HSEsol predicts that the (010) face of rubidium silver tantalum sulfide (Rb₂AgTaS₄) (Fddd) (10.1 Å thick film) has an ionization potential of 5.50 eV.
r²SCAN predicts that the (001) face of Ag₂SO₃ (silver sulfite) (P2₁/c) (9.4 Å thick film) has an electron affinity (EA) of 3.29 eV.